* Mg2Hg4TeSSe4 in No. 12: r2SCAN meta-GGA (remark: without LO-TO splitting) highest zone-center phonon 271 cm⁻¹